Task: estimate the RPBE on r²SCAN geometries result for Pd diffusing by the vacancy mechanism in Si2Zr in No. 63 (on Si's site, paired with a Si vacancy, axes c < a < b) (remark: the same calculation in r2SCAN missed its lab check).
Answer: activation energy for diffusion with a frozen-in vacancy concentration 1.49 eV

Q: What does r2SCAN give for Mn migration by the vacancy mechanism in RhSi in Pnma (on Rh's site, paired with a vacancy of Rh, axes b < a < c) (remark: this method missed its lab check; an upper bound)?
A: The activation energy for diffusion with a frozen-in vacancy concentration is 2.81 eV.

Q: What does optB86b-vdW on r²SCAN geometries give for In diffusing by the vacancy mechanism in CHf in No. 225 (substitutional on the C site, paired with V_C) (remark: the same calculation in r2SCAN missed its lab check)?
A: The activation energy for diffusion with a frozen-in vacancy concentration is 3.54 eV.

Q: What does optB86b-vdW on r²SCAN geometries give for Zr diffusing by the vacancy mechanism in NTa2 in No. 162 (substitutional on the Ta site, paired with V_Ta) (remark: the same calculation in r2SCAN missed its lab check)?
A: The activation energy for diffusion with a frozen-in vacancy concentration is 3.51 eV.

Q: What does optB86b-vdW on r²SCAN geometries give for Bi diffusing by the vacancy mechanism in N3Nb4 in No. 139 (substitutional on the Nb site, paired with V_Nb) (remark: the same calculation in r2SCAN missed its lab check)?
A: The activation energy for diffusion with a frozen-in vacancy concentration is 3.00 eV.

Q: What does RPBE on r²SCAN geometries give for Os migration by the vacancy mechanism in Ti5Si3 in P63/mcm (on Ti's site, paired with a vacancy of Ti) (remark: the same calculation in r2SCAN missed its lab check)?
A: The activation energy for diffusion with a frozen-in vacancy concentration is 2.85 eV.

Task: estimate the PBEsol on r²SCAN geometries result for Ca diffusing by the vacancy mechanism in MoN in No. 62 (replacing molybdenum, paired with a molybdenum vacancy, with b < c < a) (remark: the same calculation in r2SCAN missed its lab check; the perfect host can distort, which makes this less sure; a structure wasn't relaxed in its final electronic state).
Answer: activation energy for diffusion with a frozen-in vacancy concentration 2.79 eV

Q: What does optB86b-vdW on r²SCAN geometries give for Na diffusing by the vacancy mechanism in CMo2 in No. 60 (replacing molybdenum, paired with a molybdenum vacancy, with a < c < b) (remark: the same calculation in r2SCAN missed its lab check)?
A: The activation energy for diffusion with a frozen-in vacancy concentration is 2.64 eV.

Task: estimate the RPBE on r²SCAN geometries result for Cu migration by the vacancy mechanism in Ru2Al3 in I4/mmm (on Al's site, paired with a vacancy of Al) (remark: the same calculation in r2SCAN missed its lab check; an upper bound).
Answer: activation energy for diffusion with a frozen-in vacancy concentration 0.78 eV

Q: What does r2SCAN give for Al diffusing by the vacancy mechanism in NiSi2 in No. 225 (substitutional on the Si site, paired with V_Si) (remark: this method missed its lab check; an upper bound)?
A: The activation energy for diffusion with a frozen-in vacancy concentration is 1.48 eV.

Q: What does RPBE on r²SCAN geometries give for Bi diffusing by the vacancy mechanism in Si2Ti in No. 70 (occupying the Si lattice site, associated with a missing Si atom, lattice constants in the order c > b > a) (remark: the same calculation in r2SCAN missed its lab check)?
A: The activation energy for diffusion with a frozen-in vacancy concentration is 0.42 eV.

Q: What does r2SCAN give for Re diffusing by the vacancy mechanism in Si2W in No. 139 (substitutional on the W site, paired with V_W) (remark: this method missed its lab check; may not be converged with the cell's size; a structure wasn't relaxed in its final electronic state; an upper bound)?
A: The activation energy for diffusion with a frozen-in vacancy concentration is 7.00 eV.

Task: estimate the PBEsol on r²SCAN geometries result for Si migration by the vacancy mechanism in Ta2AlC in P63/mmc (on Al's site, paired with a vacancy of Al) (remark: the same calculation in r2SCAN missed its lab check).
Answer: activation energy for diffusion with a frozen-in vacancy concentration 0.56 eV

Task: estimate the PBEsol on r²SCAN geometries result for Li diffusing by the vacancy mechanism in NbSi2 in No. 180 (substitutional on the Si site, paired with V_Si) (remark: the same calculation in r2SCAN missed its lab check).
Answer: activation energy for diffusion with a frozen-in vacancy concentration 0.76 eV

Task: estimate the RPBE on r²SCAN geometries result for K migration by the vacancy mechanism in AuAl2 in Fm-3m (on Al's site, paired with a vacancy of Al) (remark: the same calculation in r2SCAN missed its lab check; may not be converged with the cell's size).
Answer: activation energy for diffusion with a frozen-in vacancy concentration -0.22 eV

Q: What does PBEsol on r²SCAN geometries give for Pt diffusing by the vacancy mechanism in AlRh in No. 221 (substitutional on the Al site, paired with V_Al) (remark: the same calculation in r2SCAN missed its lab check; an upper bound)?
A: The activation energy for diffusion with a frozen-in vacancy concentration is 2.63 eV.

Q: What does r2SCAN give for Y diffusing by the vacancy mechanism in RuTi in No. 221 (starting from Y_Ru + V_Ru, lowest-energy pair with Y moved to the Ti site) (remark: this method missed its lab check; a structure wasn't relaxed in its final electronic state; may not be converged with the cell's size; an upper bound)?
A: The activation energy for diffusion with a frozen-in vacancy concentration is 3.16 eV.

Task: estimate the PBEsol on r²SCAN geometries result for Be diffusing by the vacancy mechanism in CTa2 in No. 164 (substitutional on the Ta site, paired with V_Ta) (remark: the same calculation in r2SCAN missed its lab check).
Answer: activation energy for diffusion with a frozen-in vacancy concentration 2.35 eV

Task: estimate the optB86b-vdW on r²SCAN geometries result for Bi diffusing by the vacancy mechanism in AlSc in No. 221 (substitutional on the Al site, paired with V_Al) (remark: the same calculation in r2SCAN missed its lab check; the whole cell distorts, so it may depend on the cell's size; an upper bound).
Answer: activation energy for diffusion with a frozen-in vacancy concentration 2.08 eV

Q: What does RPBE on r²SCAN geometries give for Cu diffusing by the vacancy mechanism in Al3Nb in No. 139 (substitutional on the Al site, paired with V_Al) (remark: the same calculation in r2SCAN missed its lab check)?
A: The activation energy for diffusion with a frozen-in vacancy concentration is 1.54 eV.

Task: estimate the PBEsol on r²SCAN geometries result for Zr diffusing by the vacancy mechanism in CNb in No. 225 (substitutional on the Nb site, paired with V_Nb) (remark: the same calculation in r2SCAN missed its lab check; the ideal crystal is unstable in this method).
Answer: activation energy for diffusion with a frozen-in vacancy concentration 5.33 eV

Task: estimate the PBEsol on r²SCAN geometries result for Nb migration by the vacancy mechanism in Mo3Si in Pm-3n (on Mo's site, paired with a vacancy of Mo) (remark: the same calculation in r2SCAN missed its lab check).
Answer: activation energy for diffusion with a frozen-in vacancy concentration 3.23 eV